Simulation summary

Q: What does ωB97M-V/SMD//B3LYP-D4 give for the oxidation of the Ge–Ge bond in the germanium cluster model Ge(GeH3)2(OH)–GeH3 by ClO⁻ in aqueous solution (3 further explicit waters, etchant at 1 mol/L, one-step oxidation) (remark: this method missed its lab check)?
A: The ΔG of the reactant complex vs. separated reactants (25 °C) is 22.5 kJ/mol, the Gibbs energy of the transition state relative to the separated reactants (2 Ge-O bonds form, Ge-Ge breaks and O-Cl breaks, 25 °C) is 90.0 kJ/mol and the relative Gibbs energy of the post-reaction complex (25 °C, separated reactants as zero) is -329.2 kJ/mol.

Q: What does r2SCAN-D4/SMD//B3LYP-D4 give for the reaction SiH(SiH3)2-SiH3 + F⁻ (Si-Si cleavage, aqueous, Si cluster model) (4 further explicit waters, etchant at 1 mol/L, associative path) (remark: this method missed its lab check)?
A: The ΔG of the reactant complex vs. separated reactants (25 °C) is 26.5 kJ/mol, the ΔG_TS1 relative to the sum of the isolated reactants (Si–F bond making, T = 25 °C) is 61.7 kJ/mol, the Gibbs free energy at 25 °C of adduct intermediate Int1 referenced to the infinitely separated reactants is 55.4 kJ/mol, the second-intermediate free energy referenced to the free reactants (bond broken, entering group bonded to the centre, 25 °C) is 109.7 kJ/mol, the Gibbs free energy of intermediate 3 (bond cleaved, new group on the central atom) relative to the separated reactants at 25 °C is 114.2 kJ/mol and the ΔG(TS4) vs. separated reactants (H transfer, 25 °C) is 106.9 kJ/mol.

Q: What does LC-ωPBE-D3(BJ)/SMD//B3LYP-D4 give for the aqueous cleavage of the Si-O bond of Si(CH3)2-O in the ring Si(CH3)2O(SiH2O) (a cluster model of a low-k organosilicate) by H3PO4 (3 further explicit waters, etchant at 1 mol/L, associative path) (remark: this method missed its lab check)?
A: The ΔG of the reactant complex vs. separated reactants (25 °C) is 27.5 kJ/mol, the ΔG_TS1 relative to the sum of the isolated reactants (Si–O bond making, T = 25 °C) is 32.3 kJ/mol, the Gibbs free energy at 25 °C of adduct intermediate Int1 referenced to the infinitely separated reactants is 27.6 kJ/mol, the Gibbs free energy of the second intermediate (adduct) relative to the separated reactants at 25 °C is 46.1 kJ/mol, the TS3 free energy vs. free reactants (Si-O bond rupture, 25 °C) is 51.8 kJ/mol and the relative Gibbs energy of the post-reaction complex (25 °C, separated reactants as zero) is -86.4 kJ/mol.

Task: estimate the LC-ωPBE-D3(BJ)/SMD//B3LYP-D4 result for the aqueous cleavage of the Hf-O bond of Hf(OSiH3)2(OH)-OSiH3 (a cluster model of a silicate of Hf) by H3PO4 (3 further explicit waters, etchant at 1 mol/L, a path on which the metal first binds the new group) (remark: this method missed its lab check; includes the metal's uptake of water; the metal may hold too few waters; forms with a further bridge, which can be much lower, were left out).
Answer: ΔG of the reactant complex vs. separated reactants (25 °C) -61.9 kJ/mol, ΔG_TS1 relative to the sum of the isolated reactants (Hf–O bond making, T = 25 °C) -20.3 kJ/mol, ΔG for forming the first intermediate, with the bond unbroken and a new non-water ligand on the metal, from the separate reactants at 25 °C -88.3 kJ/mol, Gibbs free energy of TS2 (2 H transfers) relative to the separated reactants at 25 °C -65.7 kJ/mol, Gibbs free energy change at 25 °C from the separated reactants to the second intermediate, with the bond intact and a new non-water ligand on the metal center -71.0 kJ/mol and TS3 free energy vs. free reactants (Hf-O bond rupture, 25 °C) -29.2 kJ/mol

Q: What does PBE0-D3(BJ)/SMD//B3LYP-D4 give for HF-mediated Si–Ge bond scission in the SiGe model cluster Si(OH)F2-GeH3 in water (3 further explicit waters, etchant at 1 mol/L, associative path) (remark: this method missed its lab check)?
A: The ΔG of the reactant complex vs. separated reactants (25 °C) is 16.4 kJ/mol, the Gibbs activation energy ΔG‡ of TS1 measured from the separate reactants (2 H transfers with formation of the Si-F bond, 25 °C) is 37.3 kJ/mol, the Gibbs free energy of the intermediate (adduct) relative to the separated reactants at 25 °C is 13.3 kJ/mol, the Gibbs free energy ΔG at 25 °C of the second transition state, involving cleavage of the Si–Ge bond and 2 hydrogen transfers, referenced to infinitely separated reactants is 74.8 kJ/mol and the relative Gibbs energy of the post-reaction complex (25 °C, separated reactants as zero) is -70.3 kJ/mol.

Q: What does ωB97M-V/SMD//B3LYP-D4 give for H3PO4-mediated Al–O bond scission in the Al2O3 model cluster Al(OH)F(H2O)-OAl(OH)2(H2O) in water (3 further explicit waters, etchant at 1 mol/L, a path on which the metal first binds the new group) (remark: this method missed its lab check; includes the metal's uptake of water; the metal may hold too few waters; forms with a further bridge, which can be much lower, were left out)?
A: The ΔG of the reactant complex vs. separated reactants (25 °C) is -57.4 kJ/mol, the ΔG_TS1 relative to the sum of the isolated reactants (Al–O bond making, T = 25 °C) is -23.3 kJ/mol, the ΔG of the intermediate vs. separated reactants (bond intact, new ligand other than H2O on the metal, 25 °C) is -84.8 kJ/mol, the Gibbs energy of the Al–O cleavage transition state (TS2) at 25 °C measured from the reactants at infinite separation is -23.7 kJ/mol and the relative Gibbs energy of the post-reaction complex (25 °C, separated reactants as zero) is -72.1 kJ/mol.

Q: What does DLPNO-CCSD(T)/CBS//B3LYP-D4 plus ωB97M-V/SMD solvation give for the aqueous cleavage of the Si-Si bond of Si(SiH3)(OH)2-SiH3 (a cluster model of silicon) by F⁻ (1 further explicit water, etchant at 1 mol/L, associative path) (remark: this method missed its lab check; with so few waters the separated reactants lie too high, so the etchant seems too reactive)?
A: The ΔG of the reactant complex vs. separated reactants (25 °C) is -13.0 kJ/mol, the ΔG_TS1 relative to the sum of the isolated reactants (Si–F bond making, T = 25 °C) is 8.6 kJ/mol, the Gibbs free energy at 25 °C of adduct intermediate Int1 referenced to the infinitely separated reactants is -10.0 kJ/mol, the Gibbs energy change from the separated reactants to transition state 2 (Si–Si bond scission) at 25 °C is -7.2 kJ/mol, the second-intermediate free energy referenced to the free reactants (bond broken, entering group bonded to the centre, 25 °C) is -14.3 kJ/mol and the relative Gibbs energy of the third transition state (hydrogen transfer, 25 °C, separated reactants = 0) is -8.0 kJ/mol.

Q: What does LC-ωPBE-D3(BJ)/SMD//B3LYP-D4 give for the aqueous cleavage of the Si-O bond of Si(OSiH3)2(OH)-OH (a cluster model of SiO2) by HF with H3PO4 (3 further explicit waters, etchant at 1 mol/L, its parts already together, associative path) (remark: this method missed its lab check)?
A: The ΔG of the reactant complex vs. separated reactants (25 °C) is 30.7 kJ/mol, the ΔG_TS1 referenced to the separate reactants (Si–F bond making and H transfer, T = 25 °C) is 63.2 kJ/mol, the Gibbs free energy at 25 °C of adduct intermediate Int1 referenced to the infinitely separated reactants is 36.9 kJ/mol, the Gibbs free energy of the second intermediate (adduct) relative to the separated reactants at 25 °C is 35.3 kJ/mol, the TS3 free energy vs. free reactants (Si-O bond rupture, 25 °C) is 55.2 kJ/mol and the relative Gibbs energy of the post-reaction complex (25 °C, separated reactants as zero) is 8.1 kJ/mol.

Q: What does PBE0-D3(BJ)/SMD//B3LYP-D4 give for the aqueous cleavage of the Hf-N bond of HfF3-NH2 (a cluster model of the oxidised surface of a nitride of Hf) by H2O2 (keeping its O-O bond) (3 further explicit waters, etchant at 1 mol/L, a path on which the metal first binds the new group) (remark: this method missed its lab check; includes the metal's uptake of water; the metal may hold too few waters)?
A: The ΔG of the reactant complex vs. separated reactants (25 °C) is -136.5 kJ/mol, the ΔG_TS1 relative to the sum of the isolated reactants (Hf–O bond making, T = 25 °C) is -109.9 kJ/mol, the ΔG for forming the first intermediate, with the bond unbroken and a new non-water ligand on the metal, from the separate reactants at 25 °C is -125.1 kJ/mol, the Gibbs free energy of TS2 (3 H transfers) relative to the separated reactants at 25 °C is -115.8 kJ/mol, the Gibbs free energy change at 25 °C from the separated reactants to the second intermediate, with the bond intact and a new non-water ligand on the metal center is -148.5 kJ/mol and the TS3 free energy vs. free reactants (H transfer with Hf-N bond rupture, 25 °C) is -96.9 kJ/mol.

Task: estimate the ωB97M-V/C-PCM//B3LYP-D4 result for the aqueous cleavage of the Si-N bond of SiF3-N(SiH3)2 (a cluster model of silicon nitride) by HF2⁻ (4 further explicit waters, etchant at 1 mol/L, associative path) (remark: this method missed its lab check).
Answer: ΔG of the reactant complex vs. separated reactants (25 °C) 28.3 kJ/mol, ΔG_TS1 relative to the sum of the isolated reactants (Si–F bond making, T = 25 °C) 30.4 kJ/mol, Gibbs free energy at 25 °C of adduct intermediate Int1 referenced to the infinitely separated reactants -23.9 kJ/mol, Gibbs free energy ΔG at 25 °C of the second transition state, in which the Si–F bond forms and hydrogen is transferred, referenced to infinitely separated reactants 5.3 kJ/mol, Gibbs free energy of the second intermediate (adduct) relative to the separated reactants at 25 °C -9.0 kJ/mol and G_rel of the 3rd TS (2 H transfers, T = 25 °C, separated reactants as reference) 1.1 kJ/mol

Task: estimate the ωB97M-V/SMD//B3LYP-D4 result for the aqueous oxidation of the Si-H bond of SiH(SiH3)F-H (a cluster model of silicon) by peracetic acid (3 further explicit waters, etchant at 1 mol/L, multistep oxidation) (remark: this method missed its lab check).
Answer: ΔG of the reactant complex vs. separated reactants (25 °C) 21.0 kJ/mol, ΔG_TS1 referenced to the separate reactants (Si–O bond making and H transfer, T = 25 °C) 38.7 kJ/mol, Gibbs free energy of the intermediate (adduct) relative to the separated reactants at 25 °C 36.8 kJ/mol, Gibbs free energy change from the separate reactants to transition state 2 (O–H bond formation, Si–H and O–O bond rupture, H transfer) at 25 °C 85.8 kJ/mol and relative Gibbs energy of the post-reaction complex (25 °C, separated reactants as zero) -423.9 kJ/mol

Task: estimate the PBE0-D3(BJ)/SMD//B3LYP-D4 result for the breaking of the Si–C bond in Si(OH)3-CH2Si(OH)3 (model cluster for SiC or SiCO) by aqueous HF (3 further explicit waters, etchant at 1 mol/L, associative path) (remark: this method missed its lab check).
Answer: ΔG of the reactant complex vs. separated reactants (25 °C) 14.0 kJ/mol, ΔG_TS1 referenced to the separate reactants (Si–F bond making and H transfer, T = 25 °C) 70.9 kJ/mol, Gibbs free energy of the intermediate (adduct) relative to the separated reactants at 25 °C 56.4 kJ/mol, TS2 free energy relative to the reactants at infinite separation (Si-C breaking, transfer of 3 H, T = 25 °C) 141.7 kJ/mol and relative Gibbs energy of the post-reaction complex (25 °C, separated reactants as zero) -84.6 kJ/mol